formula; system; method; remark; result
SnS-type SnSiSSe monolayer with an upper Si–S sublayer and a lower Sn–Se sublayer; relaxed from a polar initial structure; DFT-LDA; "not checked against measurements; another form is lower than the polar one"; "length of the armchair lattice vector 4.527 Å; in-plane lattice constant along zigzag 3.673 Å; thickness between the outermost atomic planes 2.74 Å; armchair component of the polar cation displacement 0.536 Å; electrostatic potential jump across the slab, top minus bottom vacuum -0.929 V"
an SnS-type monolayer of SiTe; relaxed from a polar start; DFT-LDA; "not checked against measurements; another form is lower than the polar one"; "length of the armchair lattice vector 4.131 Å; in-plane lattice constant along zigzag 4.047 Å; thickness between the outermost atomic planes 2.90 Å; armchair component of the polar cation displacement 0.220 Å"